DFT results

r2SCAN+rVV10 shifted to the HSE06 gap gives monoclinic ordered CsAgSe₀.₅S₀.₅ (P2₁/m) a n(589 nm) at 15° from c of 1.94, a refractive index at 589 nm in a direction 15° from the a axis of 2.03 and a n_b(589 nm) of 2.18.
DFT (r2SCAN) predicts that tetragonal LaMgZnGa₂ (I4̄m2) (remark: metallic, and in good metals electrons carry most of the heat) has a bulk/shear modulus ratio of 1.35, a longitudinal sound velocity v_L of 4.81 km s⁻¹, a transverse sound velocity of 2.94 km s⁻¹, a mean sound speed of 3.24 km s⁻¹, a T_Debye of 350 K and a minimum lattice thermal conductivity of 0.78 W m-1 K-1.
r2SCAN+rVV10 gives monoclinic K₃YTh₂S₆ (C2/m) a calculated band-gap energy of 0.0 eV.
DFT (r2SCAN) gives orthorhombic CuInZrSeS₂ (Cmcm) a calculated smallest direct gap of 0.71 eV.